Compound, Space group, Case, Method, Remark, Result
Pd3 S1, "Cmcm, #63", "Mo on the Pd site (10-fold site), 1 of 24 replaced", r2SCAN, -, density of states within about 0.4 eV of the Fermi level 0.525 states/eV per atom
Au1 In1 Zr1 (11-20), "P6_3/mmc, #194", 7.2 Å slab, r2SCAN+SOC, doubtful: it includes the strain energy of another functional's geometry, surface energy 1.4 J/m²